DFT results

DFT-HSE06 run on Sc2RuCo (Fm-3m), (110) surface, 4.4 Å film finished: calculated electronic band gap = 0.00 eV